{"formula": "orthorhombic BaCaSi", "sg": "Pnma", "xc": "r2SCAN+rVV10", "bulk modulus B_0 [GPa]": 34}
{"formula": "monoclinic Li₃Zn₄GaAl₂Si₁₀S₁₀", "sg": "Cm", "xc": "r2SCAN+rVV10", "bulk modulus B_0 [GPa]": 68}
{"formula": "LaInPb6", "sg": "Fm-3m", "xc": "r²SCAN", "bulk modulus B_0 [GPa]": 47}
{"formula": "triclinic W₂MoO₉", "sg": "P1̄", "xc": "r2SCAN+U", "bulk modulus B_0 [GPa]": 82}
{"formula": "Sr8MgV3O16", "sg": "C2/m", "xc": "r2SCAN+U", "bulk modulus B_0 [GPa]": 127}
{"formula": "Zr3Bi2N2", "sg": "R-3m", "xc": "r²SCAN", "bulk modulus B_0 [GPa]": 53}
{"formula": "monoclinic Cu₂ZnSiS₄ (copper zinc silicon sulfide)", "sg": "P2₁/m", "xc": "r2SCAN+rVV10", "bulk modulus B_0 [GPa]": 52}
{"formula": "monoclinic Zr₈O₃N₂", "sg": "C2/m", "xc": "r²SCAN", "bulk modulus B_0 [GPa]": 183}